DFT results

Fm-3m ZrN(100) on Immm Rb2PtS2(001)
functional: r2SCAN+rVV10 with HSE06 band edges
remark: this method failed a lab check: a barrier's change between two metals on one substrate
electron barrier: 0.401 eV
hole barrier: 2.01 eV

Au on CdTe(001)
functional: r2SCAN with HSE06 band edges
remark: this method failed a lab check: a barrier's change between two contacts on one III–V crystal; this method failed a lab check: a barrier's change between two nitrides or other such compounds on Si or Ge
electron barrier: 0.428 eV
hole barrier: 0.815 eV
experiment: Au on CdTe: Schottky barrier for electrons = 0.86 eV (300 K, n-type; average where reported values spread), Schottky barrier for holes = 0.6 eV (single crystal, (100) face, as-deposited electroless contact, HNO3-HBr-tartaric acid etch and washing, photoemission current spectra)